1. amorphous In-Ga-Zn oxide (In:Ga:Zn = 1:2:1), O atom (bonded to 1 In and 2 Ga; 2.57 Å from the defect) at an O vacancy holding two H (charge 0; as two H on metals; the missing O was bonded to 1 In, 2 Ga and 1 Zn; nearest metals Zn at 1.9 Å, Ga at 2.0 Å, In at 2.2 Å, Ga at 3.0 Å and Ga at 3.2 Å): DFT-r2SCAN (remark: not checked against measurements; a learned potential made the glass; includes a lasting rearrangement of the glass; with the core hole its sign may differ) initial-state ΔBE(O 1s) vs. the O mean in the defect-free film -0.17 eV, initial-state ΔBE(O 1s) vs. the same atom without the defect -0.04 eV
2. gas-phase dissociative ionization e⁻ + MoF5(SMe) → MoF5⁺ + SMe + 2 e⁻: ωB97M-V//ωB97X-D3(BJ) (remark: not checked against measurements) thermodynamic threshold energy at 0 K 11.31 eV
3. the gas-phase dissociation Zn(allyl)2⁻ (rearranged) → Zn(allyl) + allyl⁻: ωB97M-V//ωB97X-D3(BJ) (remark: not checked against measurements) dissociation energy at 0 K 1.89 eV
4. diamond cubic Si [Fd-3m], interstitial Li next to interstitial O, charge +1, Cs symmetry, local vibrational mode: the 2nd highest of 4: HSE06 at r2SCAN's lattice harmonic frequency calculated in the 64-atom host supercell with one k-point 607 cm-1
5. Ru(0001) (clean surface), HfI4 adsorbed on a full inhibitor layer of ethanol (bound by EtOH → C2H5O* + ½ H2; 5.7 per nm²), less one molecule per cell,, 1.57 nm² cell: r2SCAN+rVV10 (remark: not checked against measurements; it binds more strongly between the inhibitors) molecular adsorption energy (negative if bound) -0.49 eV
6. NiAl (nickel monoaluminide) [#221], in tension along [100], other stresses relaxed: DFT-PBEsol true stress in tension at 1% strain 1.04 GPa, true stress in tension at 2.5% strain 2.35 GPa, true stress in tension at 5% strain 4.08 GPa, true stress in tension at 7.5% strain 5.53 GPa, true stress in tension at 10% strain 6.82 GPa, true stress in tension at 12.5% strain 7.96 GPa
7. hydroxylated monoclinic ZrO2(-111), with 4.5 bridging OH per nm², reaction [C4H8O]H* + Ru(EtCp)2 → [C4H8O]Ru(EtCp)* + EtCpH (Ru(EtCp)2 = bis(ethylcyclopentadienyl)ruthenium) at a full inhibitor layer of butanal (bound by butanal + H* → C4H9O*; 3.0 per nm²), 1.33 nm² cell, gas at 10 Pa: transition-state theory on HSE06-D3(BJ)//r2SCAN+rVV10 (remark: not checked against measurements; from a constrained structure, not a true saddle; with estimated vibrations) Arrhenius activation energy of the surface reaction starting from the adsorbed state at 250 °C 2.24 eV, lg(k/s⁻¹) for the reaction starting from the adsorbed state, 250 °C -9.1, log10 kr (reverse reaction, kr in s⁻¹) at 250 °C 9.9, log10 γ (γ = reaction probability per collision) at 250 °C -21.2
8. alpha-Al2O3 [R-3c], Cu on Al's site, charge -2, Cu relaxed off the site: r2SCAN + T-matrix (remark: not checked against measurements; the defect's scattering is probably a little low; a weak resonance can come from the cell's size) ν_res for phonon scattering 2.7 THz
9. gaseous TiH2F2, name: difluorodihydridotitanium: r2SCAN-D4//ωB97X-D3(BJ) (remark: not checked against measurements) ionisation energy (vertical) 11.68 eV, adiabatic ionization potential with rearrangement of the cation 8.23 eV, vertical electron affinity 1.10 eV, EA_adiab 1.50 eV, VDE (anion) 1.80 eV
10. W/o-Hf0.5Zr0.5O2/W stack in short circuit ((001)-oriented Pca2_1 film, (110)-oriented metal), 8 cation planes thick, ordered alloy, bcc W strained to fit the film, abrupt single-domain model, polarization counted from cubic fluorite, with 1/6 O removed for each outermost cation at its top interface, polarized toward the top interface: PBEsol on r2SCAN+rVV10 geometries (remark: not checked against measurements; includes any change in the interface's reconstruction) relative formation energy ΔEf (stoichiometric interface as zero, O2 reservoir at 0 K, uncorrected) 4.54 eV per O removed
11. gas-phase reaction Pt(C5Me5)2 → Pt(C5Me5) + C5Me5: PBE0-D3(BJ) (remark: not checked against measurements) BDE_298 323.0 kJ/mol, ΔS of reaction at T = 298 K and p = 1 bar 248 J/(mol K)
12. the reaction AlH(CH3)2* + TiBr4* → AlH(CH3)2Br* + TiBr3* on Al-terminated γ-TiAl(110): harmonic transition-state theory on optB88-vdW//rev-vdW-DF2 (remark: the same calculation in rev-vdW-DF2 missed its lab check on barriers; the barrier may be too low, as DFT didn't follow the whole path) lg(kf/s⁻¹) at 200 °C, site-normalised, unit coverages -0.5, lg(kf/s⁻¹) at 300 °C, site-normalised, unit coverages 1.8, lg(kf/s⁻¹) at 400 °C, site-normalised, unit coverages 3.4
13. gas-phase dissociation tBuNH2⁺ → CH3C(CH2)(CH3)NH2⁺ (rearranged) + H, parent molecule: tert-butylamine: ωB97M-V//ωB97X-D3(BJ) (remark: not checked against measurements) dissociation energy at 0 K 0.59 eV
14. strontium-doped ZrO2 in the polar Pca2_1 phase, Sr on 9.38% of cation sites with compensating V_O on 4.69% of O sites, stress-free, one quasi-random Zr29Sr3O61 cell, single domain, axis 1 the long one and 3 along the polarization as counted from fluorite: DFT-r2SCAN (remark: not checked against measurements) piezoelectric stress constant e33 -1.09 C/m², piezoelectric stress constant e31 -0.47 C/m², piezoelectric stress constant e32 -1.13 C/m², piezoelectric stress constant e15 0.14 C/m², piezoelectric stress constant e24 0.71 C/m²
15. gaseous CuF(dmap), name: (1-dimethylamino-2-propoxo)fluorocopper: B2GP-PLYP-D3(BJ)//ωB97X-D3(BJ) (remark: not checked against measurements; the double hybrid and the other functionals disagree) vertical electron affinity 1.79 eV, VDE (anion) 3.20 eV
16. zincblende gallium monophosphide, germanium at the phosphorus position (Ge_P): DFT-r2SCAN N_unpaired (q = 0) 1, N_unpaired (q = -1) 0.0, local magnetic moment on the Ge atom in charge state 0, within its PAW sphere 0.13 Bohr magnetons
17. amorphous InGaZnO4 (a-InGaZnO4), In atom (bonded to 5 O and 1 H; to 6 O without the defect; 1.98 Å from the defect) at an O vacancy holding two H (charge 0; as two H on metals; the missing O was bonded to 2 In and 1 Zn; nearest metals In at 2.0 Å, In at 2.4 Å, Zn at 3.2 Å, Ga at 3.3 Å and Ga at 3.6 Å): HSE06 on r2SCAN geometries (remark: such values missed their lab check, which had only other elements; a learned potential made the glass) ¹¹⁵In quadrupole coupling C_Q (eQV_zz/h) 229 MHz
18. amorphous oxide with a metal composition of In:Ga:Zn = 2:1:2, Zn atom (bonded to 5 O; 3.38 Å from the defect) at interstitial H (charge +1; as a hydroxyl; nearest metals Ga at 2.3 Å, Zn at 2.4 Å, Ga at 2.5 Å, Ga at 2.9 Å and In at 3.3 Å): HSE06 on r2SCAN geometries (remark: such values missed their lab check; a learned potential made the glass; includes a lasting rearrangement of the glass) QCC C_Q for Zn-67 -19.7 MHz
19. an O vacancy near the interface of nitrided SiO2 on the polar faces of 4H-SiC, 3.4 Å into the amorphous SiO2 from interface 2, the C face, (000-1), of 4H-SiC against nitrided SiO2, at a site bonded to 2 Si: DFT-HSE06 (remark: one site in one model; shallow levels aren't counted) thermodynamically stable charge state over the entire 4H-SiC band gap 0.00 e
20. CNH* dissociation to CN* + H* on the Al3Sc(111) surface exposing both Al and Sc: rev-vdW-DF2 (remark: this method missed its lab check) activation energy (Ea) relative to the adsorbed reactant state 0.96 eV
21. α-cristobalite SiO2(101) with 4.9 Q3 silanols (single Si-OH) per nm², reaction O-H* + Si(nPr)(OMe)3 → O-Si(OMe)3* + C3H8 (first ligand exchange), 1.63 nm² cell: RPBE//r2SCAN+rVV10 (remark: r2SCAN+rVV10 missed its lab check on barriers; a higher saddle may lie on the way) transition-state energy relative to the adsorbed state 2.06 eV, energy of the transition state above the separated reactants 2.06 eV, ΔE‡_rev (adsorbed products) 2.89 eV
22. one Mn atom on a free-standing octahedral (1T) PtSe2 monolayer missing one Se atom from its upper face: HSE06+rVV10 on r2SCAN+rVV10 geometries (remark: not checked against measurements; the top is a crossing of two electronic states; from below, a trap on the path costs more to leave; leaving the opening costs more) through-sheet diffusion barrier from above, starting at the landing site 1.92 eV, permeation barrier through the sheet from the lower side, relative to the adsorption site where the atom lands 0.81 eV
23. M-phase (P21/c) Hf0.5Zr0.5O2 (010) film with 6 layers of metal ions and vacuum on both sides, Hf and Zr in alternate planes, with 1 H2O taken up on each face per 27 Å² cell: HSE06 on r2SCAN+rVV10 geometries (remark: not checked against measurements; sensitive to the arrangement of H) absolute vacuum-level difference between the two surfaces 0.23 eV, IP − IP_bare (each from the bulk valence band edge and averaged over both faces) -1.20 eV
24. gas-phase reaction Ge(NH2)4 → Ge(NH2)3 + NH2: a collision-limit estimate on r2SCAN-D4//PBE0-D3(BJ) (remark: not checked against measurements) log10(k∞,max/s⁻¹) at 200 °C -18.0, log10(k∞,max/s⁻¹) at 300 °C -11.5, log10(k∞,max/s⁻¹) at 400 °C -7.0
25. rutile SnO2 [P42/mnm], Ta on Sn's site, charge +1, atom: O with 1 Ta at 2.00 Å and 2 Sn at 2.11 to 2.12 Å, 2.0 Å from the defect: r2SCAN ΔSCF (remark: such values missed their lab check) O 1s BE shift vs. pristine crystal 0.54 eV, O 1s initial-state CLS vs. defect-free bulk 0.66 eV, final-state contribution to the O 1s core-level shift relative to the perfect crystal -0.12 eV
26. Sr5Al9 [R-3m], r2SCAN structure: DFT-PBEsol mean Fermi velocity vF 4.82 ×10⁵ m/s
27. the gas-phase dissociation RhO(OH)⁺ → RhO + OH⁺: ωB97M-V//ωB97X-D3(BJ) (remark: not checked against measurements) dissociation energy at 0 K 6.59 eV
28. sinoite (disilicon dinitride oxide), fluorine at the oxygen position (F_O), charge -1, atom: F with 1 Si at 1.77 Å, part of the defect: HSE06 ΔSCF on r2SCAN geometries (remark: such values missed their lab check, which had only other elements) ΔEB(F 1s) relative to F_O (q = +1) -5.89 eV
29. clean C54-TiSi2(001) slab, C atom (bonded to H, C and N) of intact adsorbed pyrrole, coverage 0.64 per nm²: r2SCAN ΔSCF on r2SCAN+rVV10 geometries (remark: not checked against measurements; the thin slab distorts; the surface is metastable, as it has a lower form) core-level C 1s binding-energy shift (relative to C bonded to H, N and C in gaseous pyrrole, after adding the adsorbate-free surface's work function) -1.79 eV, initial-state part of the C 1s shift (relative to C bonded to H, N and C in gaseous pyrrole, after adding the adsorbate-free surface's work function) 0.89 eV, final-state (screening) part of the C 1s shift (relative to C bonded to H, N and C in gaseous pyrrole, after adding the adsorbate-free surface's work function) -2.68 eV
30. AlN(0001) surface with three quarters of its outermost Al atoms capped by OH and the remainder by H2O, etch step *Al + *OH + HF(g) + HF(g) → *Al-F + HF(g) + H2O(g) (HF turning OH into H2O, with a second HF as the proton's relay), 1.00 nm² cell: r2SCAN+rVV10 (remark: other bonds change too; the polar slab has an unscreened field; the surface is metastable, as it has a lower form) ΔE_ZPE (coadsorption of both molecules, before reaction) 0.15 eV, ΔZPE of reaction (isolated reactants to isolated products) 0.00 eV
31. one Au atom on free-standing monolayer 1H-MoS2 with one S vacancy in the upper face: r2SCAN+rVV10 (remark: this method missed its lab check) E_bind at the most favourable binding site, free-atom reference, positive when bound 3.23 eV, transition-state energy for penetration relative to the free atom 2.75 eV, ΔE at the most stable site vs. bulk Au 0.58 eV, saddle-point energy for Au permeation through the sheet, relative to bulk Au 6.57 eV, energy of the lowest-energy site referenced to the adatom on the pristine sheet -2.19 eV, saddle-point energy for permeation through the sheet, relative to an adatom on the pristine sheet 3.79 eV
32. perovskite CaZrO3, (001) film at 0% biaxial strain, space group Pnma: DFT-PBEsol (remark: not checked against measurements) calculated Eg 4.02 eV